Computed values

1. Σ3 (111)[1-10] symmetric tilt grain boundary (coherent twin) in fcc Cu: PBEsol + Landauer transport (remark: the same calculation in r2SCAN missed its lab check) RA 0.0287 fΩ m², average reflection probability R 3.10 %, areal Landauer conductance 1.080 ×10¹⁵ S/m²
2. (11-25)[1-100] symmetric tilt grain boundary of hcp Ti: r²SCAN + Landauer transport (remark: this method missed its lab check; a lower structure may exist; may depend on the cell's size; its magnetic state is unsure) RA 3.93 fΩ m², average reflection probability R 72.4 %, areal Landauer conductance 0.1841 ×10¹⁵ S/m²
3. the bcc W(110) / 3.5 O atoms per nm² / bcc W(110) junction, listed from the bottom up, close-packed rows parallel: PBEsol + Landauer transport (remark: the same calculation in r2SCAN missed its lab check on sharp joins of pure metals; an idealized interface) RA 0.526 fΩ m², average reflection probability R 31.9 %, areal Landauer conductance 0.6063 ×10¹⁵ S/m²
4. the D022 Al3Nb(112) / 7.3 Cl atoms per nm² / D022 Al3Nb(112) junction, listed from the bottom up, close-packed rows parallel, the two leads twinned: r²SCAN + Landauer transport (remark: this method missed its lab check on sharp joins of pure metals; an idealized interface; sensitive to the cell, as the crystal has few channels) RA 31.3 fΩ m², average reflection probability R 75.9 %, areal Landauer conductance 0.02423 ×10¹⁵ S/m²
5. Σ57 (774)[1-10] symmetric tilt grain boundary in bcc Ta: PBEsol + SOC + Landauer transport (remark: the same calculation in r2SCAN missed its lab check) RA 0.633 fΩ m², average reflection probability R 52.6 %, areal Landauer conductance 0.8310 ×10¹⁵ S/m²
6. Σ7 (321)[-111] symmetric tilt grain boundary in fcc Ag: r²SCAN + Landauer transport (remark: this method missed its lab check) RA 0.172 fΩ m², average reflection probability R 13.2 %, areal Landauer conductance 0.7679 ×10¹⁵ S/m²
7. Si-terminated fluorite NiSi2(111)/N/Si-terminated fluorite NiSi2(111) junction with 8 N atoms/nm², listed bottom first, close-packed rows parallel across the junction, the two leads twinned: PBEsol + Landauer transport (remark: the same calculation in r2SCAN missed its lab check on sharp joins of pure metals; an idealized interface; a lower structure may exist) RA 6.01 fΩ m², average reflection probability R 78.6 %, areal Landauer conductance 0.1307 ×10¹⁵ S/m²
8. twin boundary on the (30-32) plane of WC-type MoP: LDA + Landauer transport (remark: the same calculation in r2SCAN missed its lab check on pure metals' clean boundaries; its magnetic state is unsure) RA 2.46 fΩ m², average reflection probability R 62.3 %, areal Landauer conductance 0.2530 ×10¹⁵ S/m²
9. bcc W(110) / 7 atomic planes of Ta-terminated rock-salt TaN(111) / fcc Cu(111) junction, bottom layer first, near-coincidence cell with 10, 9 and 12 surface unit cells, strain no more than 4.1%, twist angles between neighbouring crystals' close-packed directions θ1 = 0°, θ2 = 29°: PBEsol + Landauer transport (remark: the same calculation in r2SCAN missed its lab check on sharp joins of pure metals; an idealized interface; a lower structure may exist) RA 3.13 fΩ m², mean electron reflectance for upward incidence from the lower W 73.5 %, mean electron reflection probability for incidence from the upper Cu 78.1 %, areal Landauer conductance 0.2426 ×10¹⁵ S/m²
10. CsCl-type RuAl(110) / 6 atomic planes of rock-salt TiN(001) / CsCl-type RuAl(110) junction, bottom layer first, near-coincidence cell with 7, 10 and 7 surface unit cells, strain no more than 0.9%, twist angles between neighbouring crystals' close-packed directions θ1 = 9°, θ2 = 9°: LAK + Landauer transport (remark: the same calculation in r2SCAN missed its lab check on sharp joins of pure metals; an idealized interface) RA 4.73 fΩ m², average reflection probability R 86.5 %, areal Landauer conductance 0.1827 ×10¹⁵ S/m²
11. twin boundary on the (21-32) plane of hcp Hf: PBEsol + SOC + Landauer transport (remark: the same calculation in r2SCAN missed its lab check; the boundary changed form in its last relaxation) RA 2.34 fΩ m², average reflection probability R 54.7 %, areal Landauer conductance 0.2336 ×10¹⁵ S/m²
12. Si substituting for Ti at the asymmetric 82° grain boundary (-1 3 -2)/(-1 0 1) in C54 TiSi2, lowest arrangement found, 9.93 antisite atoms per nm², with a the shortest axis and c the longest: LAK + Landauer transport (remark: the same calculation in r2SCAN missed its lab check on pure metals' clean boundaries; a lower structure may exist) RA 3.47 fΩ m², R̄ (incident from (-1 3 -2) grain) 68.6 %, R̄ (incident from (-1 0 1) grain) 69.3 %, areal Landauer conductance 0.1989 ×10¹⁵ S/m²
13. Σ43 (335)[1-10] symmetric tilt grain boundary in rock-salt ZrN: PBEsol + Landauer transport (remark: the same calculation in r2SCAN missed its lab check on pure metals' clean boundaries) RA 1.30 fΩ m², average reflection probability R 60.0 %, areal Landauer conductance 0.4616 ×10¹⁵ S/m²
14. the Rh2Si-terminated MnP-type RhSi(101) / 7 atomic planes of Ta-terminated rock-salt TaN(111) / Rh2Si-terminated MnP-type RhSi(101) junction, listed from the bottom up, matched at 4:12:4 surface cells, strained by up to 3.1%, each crystal's close-packed rows turned from the last one's by 11° then 11°, the two leads aligned: r²SCAN + Landauer transport (remark: this method missed its lab check on sharp joins of pure metals; an idealized interface; a layer is distorted or partly rebuilt; sensitive to the cell, as the crystal has few channels) RA 21.5 fΩ m², average reflection probability R 80.0 %, areal Landauer conductance 0.03721 ×10¹⁵ S/m²
15. asymmetric 40.5° grain boundary (5 -14 3)/(-5 -13 6) (Σ23) in CsCl-type OsAl: LAK + Landauer transport (remark: the same calculation in r2SCAN missed its lab check on pure metals' clean boundaries; a lower structure may exist; a form of nearly equal energy has another resistance) RA 1.51 fΩ m², R̄ (incident from (5 -14 3) grain) 66.2 %, R̄ (incident from (-5 -13 6) grain) 66.8 %, areal Landauer conductance 0.4418 ×10¹⁵ S/m²
16. asymmetric 46.8° grain boundary (1 -12 8)/(14 -3 2) (Σ19) in CsCl-type NiAl: LAK + Landauer transport (remark: the same calculation in r2SCAN missed its lab check on pure metals' clean boundaries; a form of nearly equal energy has another resistance) RA 0.820 fΩ m², R̄ (incident from (1 -12 8) grain) 46.3 %, R̄ (incident from (14 -3 2) grain) 44.2 %, areal Landauer conductance 0.5516 ×10¹⁵ S/m²
17. the Σ21 (111) twist grain boundary in fcc Au: PBEsol + Landauer transport (remark: the same calculation in r2SCAN missed its lab check) RA 0.149 fΩ m², average reflection probability R 11.1 %, areal Landauer conductance 0.7467 ×10¹⁵ S/m²
18. the bcc W(110) / C11b MoSi2(110) junction, listed from the bottom up, matched at 10:4 surface cells, strained by up to 0.6%, each crystal's close-packed rows turned from the last one's by 4°: r²SCAN + Landauer transport (remark: this method missed its lab check on sharp joins of pure metals; an idealized interface; sensitive to the cell, as the crystal has few channels) RA 12.0 fΩ m², mean electron reflectance for upward incidence from the lower W 92.7 %, mean electron reflection probability for incidence from the upper MoSi2 48.5 %, areal Landauer conductance 0.05864 ×10¹⁵ S/m²
19. Σ85 (11 7 0)[001] symmetric tilt grain boundary in bcc Mo: LAK + Landauer transport (remark: the same calculation in r2SCAN missed its lab check) RA 0.838 fΩ m², average reflection probability R 49.1 %, areal Landauer conductance 0.5856 ×10¹⁵ S/m²
20. CsCl-type RhAl(110) / about 10 Å of melt-quenched TaN / CsCl-type RhAl(110) junction, mean value from 3 small supercells, layers from the bottom up, close-packed rows in parallel: r²SCAN + Landauer transport (remark: this method missed its lab check on sharp joins of pure metals; a learned potential made the glass) RA 10.7 fΩ m²
21. hcp Ru(0001) / B20 CoSi(001) junction, lower crystal first, 15:5 ratio of surface cells, max. strain 1.2%, 3° between close-packed directions of adjacent crystals: PBEsol + Landauer transport (remark: the same calculation in r2SCAN missed its lab check on sharp joins of pure metals; an idealized interface; sensitive to the cell, as the crystal has few channels; its magnetic state is unsure) RA 18.1 fΩ m², mean electron reflectance for upward incidence from the lower Ru 97.6 %, mean electron reflection probability for incidence from the upper CoSi 46.3 %, areal Landauer conductance 0.03973 ×10¹⁵ S/m²
22. O at 8 atoms per nm² sandwiched by CsCl-type RhAl(110) on either side, layers listed bottom to top, close-packed directions aligned: PBEsol + Landauer transport (remark: the same calculation in r2SCAN missed its lab check on sharp joins of pure metals; an idealized interface; a lower structure may exist) RA 4.34 fΩ m², average reflection probability R 64.6 %, areal Landauer conductance 0.1488 ×10¹⁵ S/m²
23. Si-terminated fluorite NiSi2(111) / 4 atomic planes of hcp Ru(0001) / Si-terminated fluorite NiSi2(111) junction, stack listed bottom to top, 7:13:7 surface unit cells, maximum strain 2.2%, twist between close-packed rows of successive crystals 5° then 5°, leads aligned: PBEsol + Landauer transport (remark: the same calculation in r2SCAN missed its lab check on sharp joins of pure metals; an idealized interface) RA 3.53 fΩ m², average reflection probability R 69.3 %, areal Landauer conductance 0.1964 ×10¹⁵ S/m²
24. complex stacking fault on (1 1 1) with displacement vector 1/6[1 1 -2] in L12 Al3Lu: LAK + Landauer transport (remark: the same calculation in r2SCAN missed its lab check on pure metals' clean boundaries) RA 1.03 fΩ m², average reflection probability R 35.8 %, areal Landauer conductance 0.3465 ×10¹⁵ S/m²
25. the fcc Al(111) / Si-terminated fluorite NiSi2(111) junction, listed from the bottom up, matched at 13:7 surface cells, strained by up to 0.5%, each crystal's close-packed rows turned from the last one's by 5°: PBEsol + Landauer transport (remark: the same calculation in r2SCAN missed its lab check on sharp joins of pure metals; an idealized interface) RA 1.49 fΩ m², mean electron reflectance for upward incidence from the lower Al 74.7 %, mean electron reflection probability for incidence from the upper NiSi2 37.8 %, areal Landauer conductance 0.3768 ×10¹⁵ S/m²
26. CuAl(010)/F/CuAl(010) contact (C2/m leads, 7.4 F atoms/nm²), layers listed bottom to top, close-packed directions aligned: r²SCAN + Landauer transport (remark: this method missed its lab check on sharp joins of pure metals; an idealized interface; a lower structure may exist) RA 1.16 fΩ m², average reflection probability R 42.2 %, areal Landauer conductance 0.3639 ×10¹⁵ S/m²
27. the fcc Ir(111) / 4 atomic planes of CsCl-type RuAl(110) / fcc Ir(111) junction, listed from the bottom up, matched at 15:8:15 surface cells, strained by up to 2.2%, close-packed rows parallel, the two leads twinned: PBEsol + SOC + Landauer transport (remark: the same calculation in r2SCAN missed its lab check on sharp joins of pure metals; an idealized interface) RA 1.99 fΩ m², average reflection probability R 78.1 %, areal Landauer conductance 0.3925 ×10¹⁵ S/m²
28. fcc Cu(111) / Al4-terminated Pnma Al3Ni(011) junction, lower crystal first, 20:2 ratio of surface cells, max. strain 2.1%, 7° between close-packed directions of adjacent crystals: LAK + Landauer transport (remark: the same calculation in r2SCAN missed its lab check on sharp joins of pure metals; an idealized interface) RA 1.29 fΩ m², mean electron reflectance for upward incidence from the lower Cu 67.7 %, mean electron reflection probability for incidence from the upper Al3Ni 25.0 %, areal Landauer conductance 0.3599 ×10¹⁵ S/m²
29. asymmetric 25.3° tilt grain boundary about [0001], (1 -1 0 0)/(7 -4 -3 0) in hcp Ru: r²SCAN + Landauer transport (remark: this method missed its lab check) RA 0.842 fΩ m², R̄ (incident from (1 -1 0 0) grain) 53.5 %, R̄ (incident from (7 -4 -3 0) grain) 56.0 %, areal Landauer conductance 0.6508 ×10¹⁵ S/m²
30. (32-53) twin boundary in WC-type WC: r²SCAN + Landauer transport (remark: this method missed its lab check on pure metals' clean boundaries) RA 6.92 fΩ m², average reflection probability R 65.5 %, areal Landauer conductance 0.09465 ×10¹⁵ S/m²
31. the fcc Rh(111) / 3.6 Cl atoms per nm² / fcc Rh(111) junction, listed from the bottom up, close-packed rows parallel, the two leads aligned: r²SCAN + Landauer transport (remark: this method missed its lab check on sharp joins of pure metals; an idealized interface; it has moments that may be an artifact) RA 0.247 fΩ m², average reflection probability R 34.9 %, areal Landauer conductance 1.414 ×10¹⁵ S/m²
32. MnP-type NiSi(010) / about 10 Å of melt-quenched TiN / MnP-type NiSi(010) junction, mean value from 3 small supercells, layers from the bottom up, close-packed rows in parallel: r²SCAN + Landauer transport (remark: this method missed its lab check on sharp joins of pure metals; a learned potential made the glass) RA 6.21 fΩ m²